DFT results

We ran r²SCAN ΔSCF on r²SCAN+rVV10 geometries on a surface W atom (bonded to H, 2 O and 10 W; 1.1 Å below the adsorbate-free surface's top heavy atom) beside the adsorbed product of the step N2H4 → NHNH2* + H* (N2H4 dissociates at a bond to H) on W(110) with one threefold-site O atom per two top-layer W atoms (2×1 periodicity) (θ = 0.88 nm⁻²) (remark: its lab check passed, but had no case like this; the product may have lower forms) and found that its W 4f7/2 core-level binding energy relative to EF (calibrated against one experimental peak) is 31.81 eV, its XPS chemical shift of W 4f7/2 from the substrate component is 0.42 eV, its initial-state contribution to the W 4f7/2 core-level shift relative to the substrate peak is 0.49 eV and its ΔBE_final(W 4f7/2) vs. substrate peak is -0.07 eV.